Compound & Space group & System & Method & Result \\
\hline
SrZrSe3 & Pnma & (101) surface, ending in Se over Sr & r2SCAN+rVV10 & outward shift δz of outer Se atoms with respect to mid-slab -0.01 angstrom \\
Mg$_6$SeS$_5$(131) slab & C2/m & outermost layer Mg$_6$SeS$_5$, subsurface Mg$_6$SeS$_5$ & r2SCAN meta-GGA & outward shift δz of outer Mg atoms with respect to mid-slab -0.12 angstrom; outward shift δz of outer S atoms with respect to mid-slab 0.05 angstrom; outward shift δz of outer Se atoms with respect to mid-slab 0.22 angstrom \\
Nb$_2$GaC MAX phase(10$\bar{1}$1) slab & P6$_3$/mmc & outermost layer a half layer of C, subsurface Ga & r2SCAN meta-GGA & outward shift δz of outer C atoms with respect to mid-slab -0.23 angstrom \\
Fe(SO4)F & C2/c & (10-1) surface, ending in O over FeSO2F & r2SCAN+U & outward shift δz of outer O atoms with respect to mid-slab 0.09 angstrom \\
Te2O3F2 & P-1 & (01-1) surface, ending in O over TeF & r2SCAN+rVV10 & outward shift δz of outer O atoms with respect to mid-slab 0.01 angstrom \\
SrCu$_2$Si(0001) slab & R$\bar{3}$m & outermost layer a half layer of Sr, subsurface Cu & r2SCAN meta-GGA & outward shift δz of outer Sr atoms with respect to mid-slab -0.15 angstrom \\
BaGdO$_2$(01$\bar{1}$2) slab & R$\bar{3}$m & outermost layer a half layer of BaGd, subsurface O & r2SCAN meta-GGA & outward shift δz of outer Gd atoms with respect to mid-slab -0.25 angstrom; outward shift δz of outer Ba atoms with respect to mid-slab 0.68 angstrom \\
monoclinic KHoW$_2$O$_8$(22$\bar{1}$) slab & - & outermost layer O, subsurface KWO & r2SCAN meta-GGA & outward shift δz of outer O atoms with respect to mid-slab -0.16 angstrom \\
K$_3$Mn$_2$O$_8$(01$\bar{1}$2) slab & R$\bar{3}$m & outermost layer O, subsurface K & r2SCAN meta-GGA & outward shift δz of outer O atoms with respect to mid-slab 0.15 angstrom \\
Zn$_3$BeSe$_4$(100) slab & P$\bar{4}$3m & outermost layer a half layer of Zn, subsurface 2 Se & r2SCAN meta-GGA & outward shift δz of outer Zn atoms with respect to mid-slab -1.17 angstrom \\
Ta$_2$Ge(101) slab & I4/mcm & outermost layer Ta, subsurface Ge & r2SCAN meta-GGA & outward shift δz of outer Ta atoms with respect to mid-slab -0.30 angstrom \\
Cu2ZnSiTe2Se2 & Fmm2 & (100) surface, ending in half a plane of Cu over Se & r2SCAN meta-GGA & outward shift δz of outer Cu atoms with respect to mid-slab -0.51 angstrom \\
K3Ta2S11 & C2/c & (11-1) surface, ending in KS over KS and S & r2SCAN+rVV10 & outward shift δz of outer S atoms with respect to mid-slab 0.01 angstrom; outward shift δz of outer K atoms with respect to mid-slab -0.17 angstrom \\
NbSb2 & C2/m & (001) surface, ending in Sb over Nb & r2SCAN meta-GGA & outward shift δz of outer Sb atoms with respect to mid-slab -0.37 angstrom \\
CaZn2Si2 & I4/mmm & (001) surface, ending in half a plane of Ca over Si & r2SCAN meta-GGA & outward shift δz of outer Ca atoms with respect to mid-slab -0.12 angstrom \\
BaBi2O5 & Cmcm & (021) surface, ending in O over O and Bi & r2SCAN meta-GGA & outward shift δz of outer O atoms with respect to mid-slab -0.12 angstrom \\
Bi$_3$ScS$_6$(11$\bar{2}$0) slab & R$\bar{3}$ & outermost layer Bi, subsurface S & r2SCAN+rVV10 & outward shift δz of outer Bi atoms with respect to mid-slab -0.25 angstrom \\
koutekite (Cu$_5$As$_2$) & - & (010) surface, outermost layer a half layer of Cu, subsurface Cu and As & r2SCAN meta-GGA & outward shift δz of outer Cu atoms with respect to mid-slab -0.68 angstrom \\
La3CoGaS7 & P63 & (10-10) surface, ending in S over S and La & r2SCAN meta-GGA & outward shift δz of outer S atoms with respect to mid-slab -0.23 angstrom \\
LaCuTeS & P21/c & (010) surface, ending in La over Te & r2SCAN meta-GGA & outward shift δz of outer La atoms with respect to mid-slab -0.52 angstrom \\
Ba$_2$Al$_2$S$_5$(010) slab & C2/c & outermost layer S, subsurface 2 S & r2SCAN+rVV10 & outward shift δz of outer S atoms with respect to mid-slab 0.08 angstrom \\
hexagonal diamond Si(10$\bar{1}$0) slab & P6$_3$/mmc & outermost layer Si, subsurface Si & r2SCAN meta-GGA & outward shift δz of outer Si atoms with respect to mid-slab -0.19 angstrom \\
MgIn$_2$F$_4$(110) slab & C2/c & outermost layer In, subsurface F & r2SCAN meta-GGA & outward shift δz of outer In atoms with respect to mid-slab -0.11 angstrom \\
TmPtAl(101) slab & Pnma & outermost layer TmPt, subsurface Tm & r2SCAN meta-GGA & outward shift δz of outer Pt atoms with respect to mid-slab -0.26 angstrom; outward shift δz of outer Tm atoms with respect to mid-slab -0.08 angstrom \\
Sr5Ag2Zn & I4/mcm & (110) surface, ending in half a plane of Sr2Zn2 over 2 Sr & r2SCAN meta-GGA & outward shift δz of outer Sr atoms with respect to mid-slab 0.18 angstrom; outward shift δz of outer Zn atoms with respect to mid-slab -0.49 angstrom \\
AlTa$_3$N$_4$(110) slab & Pm$\bar{3}$m & outermost layer a half layer of Ta$_2$N$_2$, subsurface AlTaN$_2$ & r2SCAN meta-GGA & outward shift δz of outer Ta atoms with respect to mid-slab -0.36 angstrom; outward shift δz of outer N atoms with respect to mid-slab -0.14 angstrom \\
PdScF$_6$(10$\bar{1}$) slab & P$\bar{1}$ & outermost layer F, subsurface 2 F & r2SCAN meta-GGA & outward shift δz of outer F atoms with respect to mid-slab -0.14 angstrom \\
V$_2$S$_3$(010) slab & P$\bar{1}$ & outermost layer VS$_2$, subsurface V$_2$S$_2$ & r2SCAN meta-GGA & outward shift δz of outer V atoms with respect to mid-slab -0.48 angstrom; outward shift δz of outer S atoms with respect to mid-slab 0.13 angstrom \\
Rb$_3$Mn$_2$Cl$_7$(112) slab & I4/mmm & outermost layer Rb, subsurface Cl and 2 Cl & r2SCAN+U+rVV10 & outward shift δz of outer Rb atoms with respect to mid-slab -0.51 angstrom \\
wurtzstannite Cu$_2$ZnSnS$_4$(210) slab & - & outermost layer Cu$_2$ZnSnS$_4$, subsurface Cu$_2$ZnSnS$_4$ & r2SCAN meta-GGA & outward shift δz of outer Sn atoms with respect to mid-slab 0.43 angstrom; outward shift δz of outer Zn atoms with respect to mid-slab -0.56 angstrom; outward shift δz of outer Cu atoms with respect to mid-slab -0.62 angstrom \\
SrP2O6 & P21/c & (010) surface, ending in O over PO, O, O and P & r2SCAN meta-GGA & outward shift δz of outer O atoms with respect to mid-slab -0.16 angstrom \\
LaPt2B & P6222 & (0001) surface, ending in half a plane of B over LaPt2 & r2SCAN meta-GGA & outward shift δz of outer B atoms with respect to mid-slab -0.84 angstrom \\